First-principles data

reaction of [Bi(NH3)3(H2O)5]³⁺ with NH3 in water to yield [Bi(NH3)4(H2O)4]³⁺ and H2O by ωB97M-V/SMD//B3LYP-D4 with 12 explicit outer waters (remark: this method missed its lab check; the method's mean absolute error on like measurements is 2.5 log units) => log10 of the binding constant at 25 °C 4.7, standard Gibbs energy of reaction at 25 °C -26.9 kJ/mol
RuAl(110) at a terrace Cl density of 1.0 per nm², etch step *RuCl2 + *Cl → RuCl3(g) (the Ru is an adatom, and takes Cl from the terrace), simulation cell with a 1.00 nm² cross-section parallel to the surface by RPBE//r2SCAN+rVV10 (remark: not checked against measurements; its electronic state is in doubt; r2SCAN+rVV10's magnetism here may be an artefact) => activation barrier 0.63 eV, reverse barrier (from an intermediate) 0.13 eV
the transition state in the aqueous cleavage of the Y-O bond of Y(OH)2(H2O)-OY(OH)2(H2O) (a cluster model of Y2O3) by acid hydrolysis with H3O⁺, 3 further explicit waters, etchant at 1 mol/L, hydrolysis; at this point: Y-O breaks by B3LYP-D4/C-PCM => magnitude of the imaginary frequency 71 cm-1
cubic hafnium monocarbide (space group Fm-3m, No. 225), point defect Cd_C by PBEsol on r2SCAN geometries (remark: not checked against measurements) => solution energy (against bulk Cd and diamond) 5.75 eV
gaseous CF3CF2CH3, name: 1,1,1,2,2-pentafluoropropane by G0W0@ωB97X-D3(BJ)//ωB97X-D3(BJ) => binding energy of occupied level 7 (counted from the highest, with levels of like energy grouped) 17.3 eV, binding energy of occupied level 8 (counted from the highest, with levels of like energy grouped) 18.4 eV, binding energy of occupied level 9 (counted from the highest, with levels of like energy grouped) 19.5 eV
amorphous multicomponent oxide with In, Ga and Zn cations in a mole ratio of 2:1:2, O atom (bonded to 2 In and 1 Ga; 2.56 Å from the defect) at interstitial H (charge +1; as a hydroxyl; nearest metals In at 2.5 Å, In at 2.5 Å, In at 2.7 Å, Zn at 3.0 Å and In at 3.3 Å) by r²SCAN (remark: not checked against measurements; a learned potential made the glass; without the cell's charged background, about 0.2 eV higher per unit of positive charge; with the core hole its sign may differ) => initial-state O 1s binding-energy shift (relative to its element's mean in the defect-free film) 0.23 eV, initial-state O 1s binding-energy shift (relative to the same atom without the defect) -0.02 eV
hydroxylated m-ZrO2(-111) with 4.5 bridging OH per nm², reaction O-Zr(NEt2)3* + H2O → O-Zr(NEt2)2(OH)* + HNEt2 (co-reactant's ligand exchange; following O-H* + Zr(NEt2)4 → O-Zr(NEt2)3* + HNEt2; the grafted Zr is bonded to two O of the surface), calculated in a cell of 1.33 square nanometers by RPBE//r2SCAN+rVV10 (remark: r2SCAN+rVV10 missed its lab check on barriers; the barrier may be largely the molecule's release from another site) => activation barrier (from the adsorbed state) 1.11 eV, transition-state energy (relative to the separated reactants) 0.58 eV
diffusion of the Ti vacancy along the (113) twin boundary in C54 TiSi2, with a the shortest axis and c the longest by r²SCAN (remark: not checked against measurements) => migration barrier (along [1-10]) 2.56 eV
the aqueous cleavage of the Ge-O bond of GeH2(SiH3)-OH (a cluster model of SiGe) by HF, 3 further explicit waters, etchant at 1 mol/L, associative path by DLPNO-CCSD(T)/CBS//B3LYP-D4 plus ωB97M-V/SMD solvation (remark: this method missed its lab check) => log10 of the Eyring rate per bond in s⁻¹ (25 °C, 1 mol/L of etchant) -1.6
reaction of adsorbed NH2 with adsorbed O to form adsorbed NH and OH on the Si-terminated (210) surface of HfSi (lattice constants b < c < a) by harmonic transition-state theory on RPBE//rev-vdW-DF2 => log10 of the forward rate constant in s⁻¹ (200 °C, per site at unit coverages) -1.0, log10 of the forward rate constant in s⁻¹ (300 °C, per site at unit coverages) 1.4, log10 of the forward rate constant in s⁻¹ (400 °C, per site at unit coverages) 3.1, log10 of the backward rate constant in s⁻¹ (300 °C, per site at unit coverages) 0.2
amorphous In2O3, In atom (bonded to 5 O; 3.99 Å from the defect) at interstitial H (charge +1; as a hydroxyl; nearest metals In at 2.4 Å, In at 2.7 Å, In at 2.7 Å, In at 2.8 Å and In at 2.8 Å) by r²SCAN (remark: such values missed their lab check, which had only other elements; a learned potential made the glass) => quadrupole coupling C_Q of ¹¹⁵In -157 MHz, field-gradient asymmetry η 0.59
amorphous InGaZnO4, O atom (bonded to 3 In and 1 Ga; 2.71 Å from the defect) at an O vacancy with one H 3.5 Å away (charge -1; as H on metal; the missing O was bonded to 3 In and 1 Ga; the metals nearest to the vacant site are In at 1.6 Å, In at 1.8 Å, In at 2.2 Å, Zn at 3.5 Å and Ga at 3.6 Å) by r²SCAN (remark: such values missed their lab check; a learned potential made the glass; metals trap two of the electrons, and in HSE06 such forms are almost never as stable as charge +1) => quadrupole coupling C_Q of ¹⁷O 4.97 MHz, field-gradient asymmetry η 0.81